Compound  Space group  System  Method  Result  measured
BeRh2O4  Pnma  -  r²SCAN+U  κL along a at 300 K (BTE, r2SCAN+U) 62.33 W/m·K; lattice thermal conductivity along the b axis at 300 K (BTE, r2SCAN+U) 74.62 W/m·K; r²SCAN+U Boltzmann transport lattice thermal conductivity κ_lat along [001] at 300 K 65.32 W/m·K; largest eigenvalue of κ_lat (r2SCAN+U, phonon BTE, T = 300 K) 74.62 W/m·K; r2SCAN+U BTE phonon MFP at 50% thermal conductivity accumulation at 300 K 211.5 nm; r2SCAN+U BTE mean phonon thermal conductivity at 300 K neglecting phonon-isotope scattering 67.71 W/m·K  -
BaGa2SiSe6  P1  -  DFT-r2SCAN  G 16 GPa; modulus of elasticity 40 GPa  -
Ba3Si2As4  C2/c  -  DFT-HSE06  calculated minimum direct energy gap 1.45 eV; calculated fundamental gap including spin–orbit effects 1.35 eV  -
SrAl2O4  P21  -  r²SCAN0  E_form -3.38 eV atom⁻¹  formation enthalpy = -554.98 kcal/mol (298 K)
In4SnTe7  Pmn2_1  (010)-oriented surface  r²SCAN+rVV10  surface energy γ 0.34 J/m2  -
Pr3Mg7In4  C2/m  (201)-oriented surface  r²SCAN+rVV10  work function Φ 3.27 eV  -
Ca2BN  Pnma  -  DFT-HSE06  calculated VBM–CBM gap 0.00 eV  -
IrTe6I3  R-3c  -  rev-vdW-DF2  E_form -0.17 eV atom⁻¹  -